| Compound | Symmetry | Case | Theory | Remark | E_f [eV atom⁻¹] | observed |
|---|---|---|---|---|---|---|
| SnMoV4 | Amm2 | - | mBEEF | doubtful: it includes the strain energy of another functional's geometry | -0.10 | - |
| K2BaCd2Te4 | C2/m | - | r²SCAN | doubtful: it includes the strain energy of another functional's geometry | -1.15 | - |
| Cu3Au5In | Cm | - | GGA-PBEsol | - | -0.07 | - |
| AgAu2Y3Cd2Mg | Amm2 | - | GGA-PBEsol | - | -0.61 | - |
| InCd2NaS4 | I-42m | - | MS1 | doubtful: it includes the strain energy of another functional's geometry | -0.79 | - |
| Hf2Bi4Cu4O8Se3S | Amm2 | - | SevenNet-l3i5 (machine-learned potential) | - | -1.41 | - |
| K2SiF2Br2Cl2 | Fmmm | - | HSE | - | -2.05 | - |
| Zn2HgMgCd4Te8 | Imm2 | - | GGA-PBEsol | - | -0.40 | - |
| GaO | Immm | - | LDA | doubtful: it includes the strain energy of another functional's geometry | -1.83 | - |
| Hf2ZrCu5 | I4/mmm | - | GGA-PBEsol | - | -0.13 | - |
| Pb3O4 | P4_2/mbc | - | LDA | doubtful: it includes the strain energy of another functional's geometry | -1.35 | formation enthalpy -171.7 kcal/mol (red lead, 298 K) |
| Sn2V2S3Se5 | Cm | nanosheet, number of layers: 1 | PET-OMat-S (machine-learned potential) | doubtful: it includes the strain energy of another functional's geometry | -0.52 | - |
| MgCdSn8Te10 | P4/m | - | r²SCAN | - | -0.34 | - |
| Co2AuSn4 | R-3m | - | GGA-PBEsol | - | -0.16 | - |
| AlRu4Ta3 | P4/mmm | - | GGA-PBEsol | - | -0.47 | - |
| Al2Y6N | Fm-3m | - | TM | doubtful: it includes the strain energy of another functional's geometry | -0.60 | - |
| Sn4Si3Ge5 | Cm | - | LAK | doubtful: it includes the strain energy of another functional's geometry | 0.14 | - |
| Tl4CdHgSi2Te8 | P-42m | - | optPBE-vdW | doubtful: it includes the strain energy of another functional's geometry | -0.23 | - |
| Rh8Ir | I4/mmm | - | r2SCAN+D3(BJ)+SOC | doubtful: it includes the strain energy of another functional's geometry | -0.01 | - |
| Ag2PtBa4 | C2/m | - | HSE | doubtful: it includes the strain energy of another functional's geometry | -0.43 | - |
| Al5Ni | P-3m1 | - | r²SCAN | - | -0.15 | - |
| Au2Pd2Ti3Zr5 | Imm2 | - | HSE | - | -0.44 | - |
| W2TaB4 | Immm | - | r²SCAN | - | -0.51 | - |
| Ti3SiO | Cmcm | - | LDA | doubtful: it includes the strain energy of another functional's geometry | -1.75 | - |
| SnFe3Ge | R-3m | - | GGA-PBEsol | - | -0.12 | - |
| Pd4PtTa2 | C2/m | - | SOGGA | doubtful: it includes the strain energy of another functional's geometry | -0.53 | - |
| AlPt6Mg5 | Immm | - | SevenNet-0 (machine-learned potential) | - | -0.89 | - |
| IrBa2O4 | I4/mmm | - | r²SCAN | - | -2.12 | - |
| Ga2Mo3B2 | Immm | - | HSE | doubtful: it includes the strain energy of another functional's geometry | 0.13 | - |
| Sr2NH | Fd-3m | - | HSE | - | -0.63 | - |
| MnIr3 | P63/mmc | - | r²SCAN | not the ground state | -0.18 | - |
| SnVTi | I4/mmm | - | r²SCAN | - | -0.21 | - |